First-principles data

* zinc blende HgSe, $\mathrm{Li_{Hg}}$ center, Li doping level: 12.5%: r²SCAN calculated HOMO-LUMO gap 0.000 eV
* VNi$_{7}$ (P-6m2): GGA-PBEsol average DOS within approximately ±0.4 eV of the Fermi level 1.589 states/eV per atom
* Nb5C2 (C2/c), (001) surface, 13.6 Å film: PET-OMAD-S (machine-learned potential) E$_{surf}$ 2.5 J/m^2
* SrIr$_{4}$Ga$_{2}$Ge$_{4}$ (I-42m), (001) facet, 4.5-Å-thick slab: HSE average DOS within approximately ±0.2 eV of the Fermi level 0.556 states/eV per atom
* Sc$_{4}$IrNi$_{2}$ (R-3m), (0001) facet, 7.2-Å-thick slab: mBEEF WF 2.7 eV
* cuprite Cu$_{2}$O, $\mathrm{Ge_{Cu}}$ center, Ge doping level: 12.5%: r²SCAN cell parameter a 4.343 angstrom, average distance from the dopant site to its 2 nearest neighbors 2.088 angstrom, lattice volume change on a per-atom basis 1.273 %
* Y2RhAl4Ge2 (I4/mmm), (001) surface, 9.8 Å film: GGA-PBEsol E$_{surf}$ 1.1 J/m^2
* Ga3Al2P2As3 (Cm), Zn substituting for Al (site 2 of 2), 1 in 6: r²SCAN+rVV10 calculated largest gap near E$_{F}$ 1.608 eV, calculated HOMO-LUMO gap 0.000 eV
* B-Ta$_{2}$O$_{5}$, $\mathrm{Ge_{Ta}}$ center, substituted fraction x = 1/8: HSE cell parameter a 12.78 angstrom, b 4.847 angstrom, c-axis length 5.497 angstrom, average distance from the dopant site to its 6 nearest neighbors 1.904 angstrom, lattice volume change on a per-atom basis -1.438 %
* Ga$_{2}$BAs$_{3}$ (I-4m2), (100) facet, 5.6-Å-thick slab: r²SCAN+D3(BJ) E$_{surf}$ 1.0 J/m^2
* Pb2SnSe3 (Cmmm), (010) surface, 9.1 Å film: SCAN+rVV10 ionization potential (IP) 4.2 eV
* Mg$_{3}$Au (P6$_{3}$cm), $\mathrm{Cu_{Au}}$ center, substituted fraction x = 1/6: r²SCAN+SOC average DOS within approximately ±0.4 eV of the Fermi level 0.297 states/eV per atom
* Hf$_{2}$PdGe$_{2}$ (P4/mbm), (100) facet, 9.8-Å-thick slab: mBEEF average DOS within approximately ±0.2 eV of the Fermi level 0.578 states/eV per atom
* Au$_{6}$Ag$_{2}$Zn$_{3}$ (C2/m), (001) facet, 10.3-Å-thick slab: r²SCAN WF 4.6 eV
* MgIrAgIn (F-43m), (110) facet, 6.8-Å-thick slab: r²SCAN average nearest-neighbor distance ⟨d$_{NN}$⟩ 2.737 angstrom, slab thickness between the outermost nuclei 4.801 angstrom, smallest interatomic separation 2.639 angstrom
* YScSe$_{2}$ (P4/mmm): r²SCAN cell parameter a 3.983 angstrom, c-axis length 5.631 angstrom